Relaxed structures from a DFT study of Mg on In's site at the P core of the 30° Shockley partial in InP (F-43m)

They can include metastable forms and reference structures, such as a clean host or a free molecule. Learned potentials proposed many of the starting structures, and made any amorphous part.

The defect in the dipole's cell (In287MgP288, charge -1), relaxed in r2SCAN:
576
Lattice="22.3452 -20.4671 0.9988 21.172 20.4671 -0.9253 0 0 16.707" pbc="T T T"
P 13.005 9.788 -0.41
In 27.547 7.218 -0.256
P 27.513 9.774 -0.255
In 15.433 10.628 -0.278
In 29.908 10.645 -0.338
P 17.889 6.379 -0.233
P 25.141 6.372 -0.197
In 20.305 7.22 -0.195
P 20.282 9.778 -0.208
In 22.695 10.626 -0.202
P 15.467 13.191 -0.249
P 22.7 13.183 -0.16
In 17.891 14.041 -0.171
In 25.106 14.035 -0.195
In 25.214 3.817 -0.138
P 17.967 16.599 -0.075
P 25.132 16.589 -0.108
In 20.391 17.469 -0.053
In 15.799 0.406 0.035
In 22.934 0.412 0.02
P 13.474 -0.497 0.085
In 27.996 -2.979 0.232
In 13.556 -3.01 0.309
P 30.529 -7.226 0.389
P 32.977 -3.739 0.367
In 11.176 -6.553 0.49
In 32.95 -6.32 0.482
P 11.231 -4.045 0.509
P 8.738 -7.283 0.626
In 6.351 -3.003 0.746
In 35.418 -2.927 0.85
P 6.382 -0.444 0.896
In 4.058 0.471 1.005
P 42.965 -0.44 1.105
In 40.572 0.424 1.171
P 4.408 3.006 1.248
P 35.621 -0.395 1.282
In 6.868 3.827 1.302
P 6.922 6.387 1.421
In 35.925 3.886 1.52
P 35.969 6.437 1.56
In 9.364 7.201 1.607
P 9.966 -0.644 1.679
P 11.885 2.907 1.696
P 33.52 3.126 1.689
In 31.145 7.287 1.704
P 31.13 9.832 1.734
In 11.795 10.671 1.66
In 14.291 3.811 1.821
P 14.24 6.375 1.754
P 28.761 6.385 1.827
In 16.662 7.221 1.844
P 16.652 9.782 1.821
In 26.31 10.624 1.841
P 19.175 2.974 1.943
In 28.824 3.825 1.887
P 21.521 6.374 1.9
In 23.932 7.22 1.892
P 23.902 9.777 1.883
In 19.072 10.629 1.879
P 19.092 13.188 1.921
P 26.304 13.179 1.88
In 21.507 14.043 1.938
P 31.264 -0.453 1.976
P 26.425 2.969 1.955
In 21.586 3.818 1.963
P 21.568 16.601 2.033
In 23.98 17.469 2.006
P 24.174 -0.442 2.106
In 12.262 0.385 2.108
In 19.338 0.423 2.128
In 26.573 0.414 2.068
P 16.945 -0.429 2.178
P 19.531 -17.483 2.3
In 21.938 -16.619 2.252
P 22.007 -14.061 2.336
In 24.424 -13.211 2.341
In 21.993 -6.392 2.338
P 21.927 -3.837 2.26
In 17.096 -2.979 2.3
In 24.339 -2.993 2.267
In 33.509 0.66 2.332
In 17.2 -13.193 2.399
P 24.445 -10.651 2.371
P 17.201 -10.639 2.427
In 19.609 -9.793 2.376
In 26.867 -9.808 2.415
P 19.582 -7.238 2.357
P 26.856 -7.248 2.383
P 14.711 -3.86 2.416
P 29.232 -3.838 2.354
In 31.652 -2.95 2.392
In 14.753 -6.407 2.452
In 29.278 -6.395 2.458
In 9.964 -3.104 2.494
P 31.727 -10.686 2.558
In 12.374 -9.817 2.57
P 12.356 -7.27 2.613
P 34.163 -7.218 2.598
In 7.533 -6.437 2.722
In 36.598 -6.4 2.827
P 7.558 -3.89 2.786
In 7.83 0.417 2.823
P 36.66 -3.84 2.92
In 39.107 -3.009 3.02
P 2.97 -0.439 3.112
P 39.372 -0.459 3.24
In 0.586 0.436 3.168
In 36.981 0.374 3.352
P 8.132 2.926 3.38
P 37.098 2.959 3.573
In 10.597 3.714 3.724
P 10.583 6.304 3.72
In 34.773 7.269 3.667
In 32.379 3.985 3.806
P 32.344 6.514 3.796
In 13 7.206 3.825
P 13.005 9.784 3.768
In 29.926 10.659 3.834
P 17.884 6.371 3.946
In 27.555 7.236 3.917
P 27.524 9.791 3.92
In 15.43 10.633 3.899
P 15.456 13.198 3.928
P 15.52 2.966 3.957
P 30.034 2.967 3.963
In 17.945 3.811 4.019
In 25.213 3.821 4.035
P 25.15 6.378 3.977
In 20.303 7.219 3.984
P 20.285 9.778 3.969
In 22.699 10.631 3.975
P 22.715 13.191 4.015
In 17.881 14.04 4.011
In 25.126 14.051 3.982
In 30.122 0.388 4.104
P 22.811 2.97 4.058
P 17.945 16.598 4.115
P 25.192 16.612 4.066
In 20.367 17.463 4.13
P 27.732 -0.451 4.194
P 20.582 -0.438 4.202
In 15.657 0.418 4.229
In 22.973 0.418 4.185
P 23.131 -17.473 4.339
In 25.553 -16.612 4.343
In 20.718 -2.989 4.345
In 18.317 -16.629 4.397
P 25.629 -14.054 4.435
In 20.797 -13.209 4.43
P 23.207 -7.243 4.434
P 18.319 -3.843 4.38
P 25.563 -3.846 4.375
In 27.982 -2.993 4.416
P 13.221 -0.437 4.361
P 18.389 -14.066 4.474
In 28.057 -13.211 4.499
P 20.812 -10.649 4.463
P 28.091 -10.646 4.516
In 16.002 -9.802 4.529
In 23.227 -9.801 4.456
P 15.977 -7.253 4.523
In 18.377 -6.395 4.45
In 25.626 -6.402 4.46
P 32.991 -3.728 4.541
In 13.48 -2.984 4.476
P 13.601 -10.656 4.625
In 30.52 -9.797 4.625
P 30.533 -7.222 4.565
In 11.118 -6.359 4.678
In 32.953 -6.313 4.657
P 11.062 -3.772 4.702
P 8.734 -7.257 4.801
In 6.437 -3 4.914
In 35.458 -2.97 5.021
P 6.732 -0.44 5.014
In 4.294 0.428 5.145
In 33.595 0.652 5.131
P 42.883 -0.444 5.298
In 40.494 0.428 5.375
P 4.446 2.984 5.414
P 35.842 -0.472 5.486
In 6.889 3.815 5.463
P 6.933 6.38 5.583
In 35.952 3.894 5.679
P 35.977 6.443 5.744
In 9.368 7.202 5.778
In 11.795 10.672 5.835
P 11.838 2.886 5.915
P 33.564 3.103 5.863
P 14.227 6.357 5.939
In 31.139 7.298 5.902
P 31.128 9.841 5.915
In 14.271 3.788 6.022
In 28.812 3.831 6.029
P 28.756 6.391 6
In 16.654 7.212 6.022
P 16.648 9.776 5.995
In 26.311 10.621 6.017
P 19.188 2.974 6.121
P 26.416 2.97 6.128
In 21.598 3.819 6.14
P 21.525 6.375 6.076
In 23.936 7.22 6.065
P 23.903 9.776 6.059
In 19.07 10.624 6.054
P 19.095 13.184 6.092
P 26.301 13.175 6.062
In 21.51 14.043 6.109
P 31.47 -0.381 6.18
P 21.576 16.602 6.197
In 23.987 17.478 6.164
P 16.971 -0.438 6.276
P 24.148 -0.446 6.298
In 19.362 0.423 6.264
In 26.537 0.416 6.269
In 21.923 -16.616 6.432
P 21.926 -3.84 6.448
P 19.512 -17.481 6.477
P 22 -14.057 6.514
In 24.415 -13.199 6.52
P 24.446 -10.641 6.548
P 19.582 -7.238 6.544
In 21.992 -6.394 6.52
P 14.711 -3.86 6.538
P 29.259 -3.813 6.527
In 17.101 -2.989 6.454
In 24.337 -2.996 6.45
In 17.207 -13.191 6.577
P 17.204 -10.638 6.615
In 19.611 -9.793 6.558
In 26.869 -9.797 6.595
P 26.866 -7.235 6.56
In 14.76 -6.411 6.608
In 29.29 -6.376 6.633
In 31.681 -2.905 6.567
In 12.109 0.4 6.553
P 31.729 -10.687 6.731
In 12.376 -9.823 6.707
P 12.361 -7.277 6.706
P 34.161 -7.218 6.774
In 7.53 -6.449 6.911
In 9.933 -3.1 6.929
In 36.595 -6.403 7.017
P 7.531 -3.903 7.006
P 36.648 -3.845 7.128
In 39.087 -2.995 7.209
P 3.007 -0.426 7.2
In 7.687 0.447 7.243
In 0.613 0.436 7.284
P 39.313 -0.443 7.465
In 36.922 0.451 7.608
P 8.094 2.968 7.581
P 9.938 -0.627 7.748
P 37.099 3.007 7.763
In 34.761 7.283 7.844
In 10.571 3.739 7.944
P 10.575 6.323 7.899
P 13.005 9.79 7.944
In 32.364 3.905 7.954
P 32.352 6.458 7.963
In 12.996 7.214 8.007
In 29.91 10.645 8.016
P 15.553 2.974 8.135
P 29.998 3.001 8.128
P 17.893 6.387 8.122
In 27.549 7.219 8.098
P 20.285 9.782 8.146
P 27.514 9.775 8.099
In 15.434 10.629 8.077
P 15.467 13.192 8.104
In 30.175 0.453 8.208
P 22.81 2.967 8.241
In 17.964 3.832 8.193
In 25.215 3.818 8.216
P 25.142 6.374 8.157
In 20.311 7.225 8.159
In 22.698 10.628 8.152
P 22.702 13.185 8.194
In 17.892 14.041 8.183
In 25.109 14.037 8.16
P 25.136 16.593 8.246
P 27.782 -0.434 8.341
P 17.967 16.599 8.279
In 20.391 17.469 8.302
P 20.538 -0.433 8.389
In 15.86 0.438 8.383
In 22.94 0.413 8.373
P 23.139 -17.474 8.504
In 25.563 -16.614 8.501
In 20.7 -2.985 8.522
P 13.523 -0.479 8.479
In 18.33 -16.62 8.585
P 25.632 -14.056 8.599
In 20.8 -13.205 8.612
P 20.819 -10.647 8.642
In 23.232 -9.797 8.636
P 23.215 -7.24 8.612
In 18.362 -6.389 8.629
In 25.633 -6.394 8.637
P 18.296 -3.834 8.559
P 25.577 -3.838 8.551
In 27.996 -2.979 8.586
P 18.393 -14.06 8.656
In 28.062 -13.222 8.667
P 28.091 -10.655 8.689
In 15.985 -9.794 8.707
P 15.955 -7.24 8.704
P 30.528 -7.224 8.741
P 32.976 -3.739 8.72
In 13.555 -3.031 8.652
P 13.574 -10.628 8.806
In 30.518 -9.798 8.798
In 11.181 -6.561 8.847
In 32.95 -6.32 8.834
P 11.23 -4.047 8.863
P 8.74 -7.281 8.98
In 6.355 -3.002 9.103
In 35.417 -2.927 9.203
P 6.403 -0.44 9.244
In 4.069 0.47 9.357
P 42.965 -0.44 9.46
In 40.571 0.424 9.525
P 35.621 -0.395 9.636
P 4.411 3.006 9.601
In 6.868 3.833 9.665
P 6.923 6.393 9.772
In 35.925 3.886 9.873
P 35.969 6.437 9.914
P 9.995 -0.63 9.992
P 33.52 3.125 10.042
In 9.361 7.215 9.96
In 11.796 10.675 10.014
P 11.89 2.915 10.067
P 14.242 6.382 10.112
In 31.146 7.289 10.058
P 31.131 9.834 10.088
In 14.298 3.819 10.194
In 28.824 3.826 10.24
P 28.762 6.387 10.181
In 16.665 7.225 10.202
In 23.935 7.223 10.246
P 16.654 9.786 10.175
P 23.905 9.78 10.237
In 19.074 10.631 10.234
In 26.314 10.629 10.195
P 26.309 13.185 10.233
P 31.263 -0.453 10.329
P 19.181 2.977 10.303
P 26.426 2.97 10.309
In 21.592 3.821 10.319
P 21.524 6.377 10.255
P 19.094 13.191 10.274
In 21.509 14.045 10.292
In 26.573 0.415 10.423
P 21.571 16.603 10.386
In 23.983 17.47 10.361
P 16.954 -0.425 10.532
P 24.174 -0.441 10.461
In 12.282 0.399 10.512
In 19.346 0.426 10.482
In 21.937 -16.619 10.606
P 21.927 -3.837 10.616
In 24.34 -2.992 10.622
P 19.53 -17.483 10.654
P 22.007 -14.061 10.691
In 24.423 -13.211 10.696
P 24.446 -10.651 10.726
In 19.609 -9.792 10.731
P 19.583 -7.238 10.713
P 26.856 -7.247 10.737
In 21.993 -6.391 10.693
P 29.232 -3.837 10.708
In 17.098 -2.977 10.651
In 31.652 -2.95 10.745
In 33.509 0.658 10.687
In 17.2 -13.193 10.753
P 17.202 -10.64 10.783
In 26.867 -9.807 10.77
In 14.752 -6.398 10.805
In 29.279 -6.395 10.811
P 14.708 -3.848 10.768
P 31.726 -10.675 10.907
In 12.374 -9.811 10.927
In 9.976 -3.09 10.853
P 12.355 -7.262 10.975
P 34.164 -7.215 10.951
In 7.539 -6.43 11.078
P 7.568 -3.881 11.139
In 36.599 -6.398 11.18
In 7.845 0.437 11.171
P 36.66 -3.838 11.274
In 39.107 -3.008 11.373
P 2.98 -0.437 11.464
In 0.592 0.435 11.52
P 39.371 -0.459 11.594
In 36.98 0.374 11.707
P 8.15 2.941 11.73
P 37.098 2.959 11.926
In 34.773 7.27 12.02
In 10.62 3.745 12.112
P 10.581 6.33 12.062
P 32.344 6.513 12.15
P 13.007 9.792 12.121
In 32.379 3.984 12.16
In 13 7.215 12.184
In 29.928 10.666 12.189
P 15.522 2.969 12.318
P 30.034 2.968 12.316
P 17.887 6.374 12.301
P 25.151 6.38 12.331
In 20.304 7.221 12.338
In 27.555 7.238 12.271
P 20.287 9.78 12.323
P 27.527 9.795 12.274
In 15.432 10.637 12.254
In 22.701 10.633 12.329
P 15.457 13.202 12.282
In 25.129 14.054 12.336
P 22.813 2.971 12.415
In 17.94 3.813 12.376
In 25.214 3.822 12.389
P 22.718 13.193 12.369
In 17.882 14.042 12.365
P 25.198 16.615 12.42
P 27.732 -0.451 12.549
In 22.97 0.418 12.54
In 30.122 0.388 12.457
P 17.947 16.6 12.468
In 20.368 17.464 12.483
P 20.578 -0.436 12.56
In 15.637 0.413 12.576
P 23.132 -17.473 12.692
In 25.555 -16.613 12.697
P 18.314 -3.839 12.734
P 25.563 -3.846 12.73
In 20.714 -2.988 12.699
P 13.222 -0.399 12.738
In 18.318 -16.629 12.751
P 18.389 -14.066 12.829
P 25.631 -14.054 12.788
In 20.797 -13.209 12.785
P 20.813 -10.649 12.817
In 23.227 -9.8 12.81
P 23.207 -7.243 12.789
In 18.374 -6.39 12.803
In 25.627 -6.402 12.815
In 27.982 -2.994 12.771
In 13.481 -2.929 12.826
In 28.06 -13.212 12.856
P 28.092 -10.647 12.869
In 16.001 -9.796 12.882
P 15.974 -7.248 12.876
P 30.533 -7.22 12.919
P 32.991 -3.727 12.895
P 13.601 -10.655 12.98
In 30.521 -9.795 12.98
In 11.117 -6.329 13.038
In 32.954 -6.312 13.011
P 11.064 -3.742 13.07
P 8.739 -7.25 13.156
In 6.445 -2.993 13.271
In 35.458 -2.97 13.375
P 6.749 -0.435 13.365
In 4.307 0.428 13.498
In 33.597 0.651 13.485
P 42.885 -0.443 13.648
In 40.496 0.428 13.727
P 35.843 -0.473 13.841
P 4.448 2.984 13.766
In 6.895 3.806 13.821
P 6.938 6.375 13.936
In 35.952 3.894 14.033
P 35.977 6.443 14.096
In 9.371 7.205 14.133
P 11.818 2.853 14.228
P 33.565 3.102 14.217
In 11.795 10.674 14.19
P 14.228 6.354 14.29
In 31.139 7.299 14.255
P 16.649 9.776 14.348
P 31.128 9.841 14.268
In 14.216 3.776 14.365
In 28.812 3.831 14.383
P 21.525 6.374 14.43
P 28.756 6.391 14.353
In 16.649 7.211 14.375
In 23.935 7.22 14.419
P 23.903 9.776 14.413
In 19.069 10.624 14.408
In 26.311 10.623 14.371
P 19.096 13.185 14.446
P 26.303 13.177 14.416
P 31.47 -0.381 14.533
P 19.185 2.973 14.475
P 26.416 2.97 14.482
In 21.593 3.818 14.494
In 21.511 14.044 14.462
P 21.578 16.603 14.55
In 23.989 17.479 14.517
P 16.956 -0.433 14.633
In 19.345 0.421 14.62
In 26.536 0.415 14.623
P 24.147 -0.446 14.652
P 19.513 -17.48 14.831
In 21.924 -16.616 14.785
P 21.923 -3.838 14.801
In 17.086 -2.981 14.807
In 24.334 -2.995 14.804
P 22.001 -14.057 14.867
In 17.207 -13.189 14.93
In 24.417 -13.2 14.873
P 24.447 -10.642 14.901
In 19.61 -9.79 14.911
In 26.871 -9.798 14.949
P 19.58 -7.236 14.897
P 26.866 -7.236 14.914
In 21.99 -6.393 14.874
P 14.698 -3.851 14.888
P 29.259 -3.814 14.881
In 31.682 -2.905 14.922
Mg 12.073 0.403 14.896
P 17.203 -10.636 14.967
In 14.755 -6.396 14.959
In 29.291 -6.377 14.988
P 31.729 -10.683 15.085
In 12.374 -9.817 15.059
P 12.358 -7.271 15.058
P 34.161 -7.216 15.128
In 7.532 -6.441 15.265
In 9.928 -3.04 15.307
In 36.596 -6.402 15.37
P 7.538 -3.898 15.361
P 36.648 -3.844 15.482
P 3.009 -0.426 15.549
In 39.088 -2.994 15.563
In 0.614 0.436 15.635
In 7.705 0.417 15.616
P 39.315 -0.442 15.818
P 8.089 2.954 15.935
In 36.923 0.452 15.962
P 9.961 -0.587 16.15
P 37.1 3.007 16.117
In 10.578 3.726 16.241
In 34.76 7.283 16.196
In 32.364 3.905 16.307
P 10.573 6.317 16.253
P 32.352 6.458 16.316
In 12.992 7.21 16.352
P 15.535 2.956 16.472
P 29.998 3 16.481
In 17.94 3.821 16.541
In 30.175 0.452 16.562
P 22.808 2.966 16.594
P 20.532 -0.433 16.742
P 27.782 -0.435 16.694
P 23.14 -17.474 16.857
In 18.33 -16.619 16.938
In 25.565 -16.615 16.853
P 18.289 -3.831 16.911
P 25.576 -3.838 16.904
In 20.694 -2.984 16.875
P 18.393 -14.059 17.008
P 25.634 -14.057 16.953
In 20.801 -13.205 16.964
In 28.067 -13.226 17.018
P 28.093 -10.657 17.043
P 20.819 -10.647 16.994
In 23.232 -9.797 16.989
P 23.215 -7.24 16.965
In 18.359 -6.385 16.982
In 25.633 -6.395 16.99
In 15.984 -9.791 17.059
P 15.953 -7.237 17.053
P 13.574 -10.629 17.155
In 30.519 -9.802 17.155
